YAs0.5V0.5O4 (I41/amd, No. 141), substitutionally disordered alloy
functional: HSE06
computed band gap with spin-orbit coupling: 4.99 eV
computed gap bowing: 1.24 eV

monoclinic Ti2In3FeO10 (101) surface (P21, No. 4), terminated by O over O and TiO2
functional: r²SCAN+U
outer atoms move out from slab middle (O): 0.01 Å

orthorhombic Ga2SrSe4 (001) surface (Cccm, No. 66), terminated by a half layer of Sr over Se
functional: r²SCAN+rVV10
surface energy: 0.57 J/m²

YPS4 (I41/acd), interstitial H
functional: HSE06
transition level above valence band (+1/-1): 2.19 eV
transition level below conduction band (+1/-1): 1.02 eV

ZnSiP1.5As0.5 (I-42d, No. 122), substitutionally disordered alloy
functional: r2SCAN
formation energy: -0.37 eV per atom

orthorhombic V4C3 (110) surface (Cmmm, No. 65), terminated by a half layer of C over 2 V
functional: r2SCAN
surface energy: 2.92 J/m²

double perovskite BiYBa2O6 (110) surface (Fm-3m, No. 225), terminated by a half layer of O over a half layer of O and Ba2YBiO2, from the bulk band edges
functional: HSE06
ionization energy: 7.04 eV

alpha-La2S3, magnesium-for-lanthanum substitution (Mg_La), site 4c at 0.26 0.25 0.96, in the growth that favours it most
functional: r²SCAN+rVV10 with HSE06 band edges
formation energy with Fermi level at valence band top (charge +1): 1.03 eV
formation energy with Fermi level at valence band top (charge 0): 1.64 eV
formation energy with Fermi level at valence band top (charge -1): 2.40 eV

beta-Si3N4 (P63/m), C on Si's site next to Ti on Si's site
functional: HSE06
binding energy (positive if they attract) (C_Si(+1) + Ti_Si(0) → C_Si–Ti_Si(+1)): 0.64 eV
binding energy (positive if they attract) (C_Si(0) + Ti_Si(0) → C_Si–Ti_Si(0)): 0.31 eV
binding energy (positive if they attract) (C_Si(0) + Ti_Si(-1) → C_Si–Ti_Si(-1)): 0.56 eV
binding energy (positive if they attract) (C_Si(-1) + Ti_Si(-1) → C_Si–Ti_Si(-2)): 0.70 eV
binding energy (positive if they attract) (C_Si(-2) + Ti_Si(-1) → C_Si–Ti_Si(-3)): -0.02 eV

Sr4RuO6 (R-3c)
functional: r2SCAN
computed band gap: 0.53 eV

V6PtGa (Pm-3)
functional: r2SCAN
sizes of spin moments (with spin-orbit coupling, V): 0.56 μB

SnTe0.111Se1.889 (P-3m1, No. 164), substitutionally disordered alloy
functional: r²SCAN+rVV10
volume: 26.7 Å³ per atom

trigonal SnBi4Te7 (P-3m1, No. 164), tellurium vacancy (V_Te), site 2d at 1/3 2/3 0.65
functional: HSE06
remark: further charges may be stable
transition level above valence band (+2/0): 0.51 eV
transition level below conduction band (+2/0): 0.30 eV

trigonal AuMg3 (10-11) surface (P-3c1, No. 165), terminated by Mg over MgAu and Au and, on the other side, terminated by Mg over Au
functional: r2SCAN
mean surface energy: 1.03 J/m²
mean tensile surface stress averaged over directions: 0.4 N/m

rhombohedral YOF (R-3m, No. 166), interstitial lanthanum (La_i) diffusion, charge state +3
functional: r2SCAN
remark: In r2SCAN the search met a form with two or more host atoms on other elements' sites, 3.7 eV under the path's top
migration barrier (within the (0 0 1) plane): 3.83 eV
upper bound on the migration barrier (in all three dimensions): 4.18 eV

chalcopyrite MgSiP2, silicon-on-magnesium antisite (Si_Mg)
functional: r²SCAN with HSE06 band edges
remark: further charges may be stable
transition level above valence band (+2/+1): 1.27 eV
transition level below conduction band (+2/+1): 0.73 eV
transition level above valence band (+1/0): 1.64 eV
transition level below conduction band (+1/0): 0.36 eV

α-Al2O3 (R-3c, No. 167), complex formed by a silicon-for-aluminum substitution and the oxygen vacancy (Si_Al–V_O)
functional: PBE0
remark: Si_Al–v_O can rearrange into a lower defect
binding energy (positive if they attract) (Si_Al(+1) + v_O(+2) → Si_Al–v_O(+3)): -0.81 eV
binding energy (positive if they attract) (Si_Al(+1) + v_O(+1) → Si_Al–v_O(+2)): -0.42 eV
binding energy (positive if they attract) (Si_Al(+1) + v_O(0) → Si_Al–v_O(+1)): 0.24 eV
binding energy (positive if they attract) (Si_Al(-1) + v_O(0) → Si_Al–v_O(-1)): 1.76 eV

tetragonal ordered Ga0.5Al0.5P (P-4m2, No. 115), gallium vacancy (V_Ga)
functional: r²SCAN with HSE06 band edges
remark: further charges may be stable
zero phonon line (hole capture at charge -2): 1.23 eV
relaxation energy (hole capture at charge -2): 0.15 eV
mean phonon energy (hole capture at charge -2): 34 meV
lower bound on the Huang Rhys factor (hole capture at charge -2): 4.5
classical barrier to nonradiative capture (hole capture at charge -2): 1.90 eV
emission peak if radiative (hole capture at charge -2): 1.08 eV

HfSn (P213), (100) surface, ending in HfSn over HfSn
functional: r2SCAN
work function: 3.86 eV

tetragonal GeP (I4mm), (101) surface, ending in Ge over P
functional: r2SCAN
work function: 4.84 eV

monoclinic YP5 (P21/m, No. 11), germanium-for-phosphorus substitution (Ge_P), site 4f at 0.38 0.59 0.05, in the growth that favours it most
functional: r²SCAN with HSE06 band edges
formation energy with Fermi level at valence band top (charge 0): 1.57 eV
formation energy with Fermi level at valence band top (charge -1): 1.63 eV

cubic ordered CdTe0.875Se0.125 (F-43m, No. 216), fluorine-for-selenium substitution (F_Se), in the growth that favours it most
functional: r²SCAN+rVV10 with HSE06 band edges
formation energy with Fermi level at valence band top (charge +1): 0.55 eV
formation energy with Fermi level at valence band top (charge -1): 2.80 eV

PbHf0.75Zr0.25O3 (Pbam, No. 55), substitutionally disordered alloy
functional: HSE06
computed band gap: 3.83 eV

hexagonal perovskite Ta4Ba5O15 (01-11) surface, terminated by BaO over Ba, from the bulk band edges
functional: r2SCAN
ionization energy: 4.27 eV